Calculated properties

SCAN run on La2Ir3GaSi4 (space group P-4m2), at 1.5 GPa finished: density of electronic states g(E) within roughly 0.2 eV on either side of the Fermi level = 0.598 states/eV per atom
rSCAN run on V7Ru (space group I4/mmm) finished: density of electronic states g(E) within roughly 0.2 eV on either side of the Fermi level = 1.090 states/eV per atom
rev-vdW-DF2 run on CaNb2In4 (space group I4/mmm) finished: density of electronic states g(E) within roughly 0.2 eV on either side of the Fermi level = 0.688 states/eV per atom
hybrid DFT (HSE06) run on Nb3Zr2W3 (space group Immm), applied [100]–[001] shear of +1.2% finished: density of electronic states g(E) within roughly 0.2 eV on either side of the Fermi level = 0.773 states/eV per atom, E_strained − E_unstrained = 0.543 meV/atom, σ_shear = 0.788 GPa
DFT (r2SCAN) run on Mn4Co2PdNi (space group Amm2) finished: density of electronic states g(E) within roughly 0.2 eV on either side of the Fermi level = 0.445 states/eV per atom, spin polarization near E_F = 43.00 %, largest local magnetic moment (spin contribution) = 3.627 Bohr magnetons
DFT-LDA run on Pd7Al3 (space group C2/m) finished: density of electronic states g(E) within roughly 0.2 eV on either side of the Fermi level = 0.305 states/eV per atom
MS2 run on Ti3Pd5 (space group P4/mmm) finished: density of electronic states g(E) within roughly 0.2 eV on either side of the Fermi level = 0.625 states/eV per atom
DFT (PBEsol) run on Ag3In2 (space group P-3m1) finished: density of electronic states g(E) within roughly 0.2 eV on either side of the Fermi level = 0.262 states/eV per atom, energy per atom referenced to the Fddd structure = -41.72 meV/atom